First-principles data

formula, symmetry, theory, remark, maximum zone-center phonon frequency (no LO-TO splitting) [cm⁻¹]
CrV5, "Cmmm, No. 65", PET-OMat-S (machine-learned potential), without LO-TO splitting, 285
Sn7Ti10, "P-31m, No. 162", PBEsol, without LO-TO splitting, 297
Ag2Ba2CaS4, "C2/m, No. 12", PBEsol, without LO-TO splitting, 271
ordered SrMg0.5Zn0.5, "R3m, No. 160", SevenNet-0 (machine-learned potential), without LO-TO splitting, 237
CoMnSe2, "P-4m2, No. 115", rVV10, doubtful; without LO-TO splitting, 291
Nb3W, "R-3m, No. 166", PET-MAD-S 1.6 (machine-learned potential), without LO-TO splitting, 187
HfPdCuIn, F-43m, PBEsol, without LO-TO splitting, 162
I2O2Sr2Zn, "I4/mmm, No. 139", MACE-MPA-0+D3(BJ) (machine-learned potential), without LO-TO splitting, 450
Al6P5Sb, "C2, No. 5", PBEsol, without LO-TO splitting, 430
ILi2O6Y, "R-3, No. 148", SevenNet-l3i5 (machine-learned potential), without LO-TO splitting, 705
CsMoTeO6, P312, PBEsol, without LO-TO splitting, 695
ordered PbS0.2Se0.4Te0.4, "Immm, No. 71", PBEsol, without LO-TO splitting, 179
AgBa2Cu, "R3m, No. 160", PET-OMat-S (machine-learned potential), without LO-TO splitting, 138
TiTaWAl, F-43m, EAM (force field), without LO-TO splitting, 270
CoFeMnTi, "F-43m, No. 216", SevenNet-0 (machine-learned potential), without LO-TO splitting, 198
CaFeSn3, "I4mm, No. 107", MACE-MPA-0 (machine-learned potential), without LO-TO splitting, 217
ordered Cs0.5Rb0.5HCl2, "I422, No. 97", PET-MAD-S 1.6 (machine-learned potential), without LO-TO splitting, 828
InAuCuBi, P3m1, PET-MAD-S 1.6 (machine-learned potential), without LO-TO splitting, 187
B2FeMn2, "P4/mbm, No. 127", r2SCAN, doubtful; without LO-TO splitting, 702
CaScSe2, "R-3m, No. 166", PBEsol, without LO-TO splitting, 246
AgPt2Zn2, "P4/mbm, No. 127", PET-MAD-S 1.6 (machine-learned potential), without LO-TO splitting, 244
HfZr2NbN4, R-3m, PET-OMat-S (machine-learned potential), without LO-TO splitting, 510
strontium dithionate, "R3, No. 146", rVV10, without LO-TO splitting, 1143
Ag6Au7, "R-3m, No. 166", PET-OMat-S (machine-learned potential), without LO-TO splitting, 201
Ag2GeMgSe4, "I-4, No. 82", r2SCAN, without LO-TO splitting, 279
Sc2Ni6Si, P-3m1, PBEsol, without LO-TO splitting, 465
LaMnTiGe2, I-4m2, PBEsol, without LO-TO splitting, 293
AsBrS, "P2_1/m, No. 11", PET-OMAD-S+D3(BJ) (machine-learned potential), without LO-TO splitting, 334
As2AuPdSr, "P4/nmm, No. 129", PBEsol, without LO-TO splitting, 223
CMn6N2, "P-31m, No. 162", r2SCAN, doubtful; without LO-TO splitting, 577
CrIrAl2, Fm-3m, PBEsol, without LO-TO splitting, 330
BBa2Ge2Ir2, "C2/m, No. 12", PBEsol, without LO-TO splitting, 868